Calculated properties

[rev-vdW-DF2] Ti4SiC5 [R3m]: calculated energy gap = 0.0 eV